amorphous Si56Ge36Ca8 oxide was studied in r2SCAN+rVV10 (remark: a learned potential made the glass), where its mean Born charge (Ca) equals 2.35 e, its mean Born charge (Ge) equals 3.25 e, its mean Born charge (O) equals -1.66 e and its mean Born charge (Si) equals 3.26 e. amorphous S₆₁Sb₂₁Si₁₈ was studied in r2SCAN+rVV10 (remark: a learned potential made the glass), where its mean Born charge (S) equals -1.51 e, its mean Born charge (Sb) equals 2.22 e and its mean Born charge (Si) equals 2.54 e. amorphous Al₂O₃-ZrO₂-HfO₂ (molar ratio 46:39.4:14.6) was studied in r2SCAN+rVV10 (remark: a learned potential made the glass), where its mean Born charge (Al) equals 2.92 e, its mean Born charge (Hf) equals 4.79 e, its mean Born charge (O) equals -2.15 e and its mean Born charge (Zr) equals 4.82 e. amorphous Ta₂O₅-Nb₂O₅ (molar ratio 53:47) was studied in r2SCAN+rVV10 (remark: a learned potential made the glass; the cells have voids), where its mean Born charge (Nb) equals 6.11 e, its mean Born charge (O) equals -2.46 e and its mean Born charge (Ta) equals 6.24 e.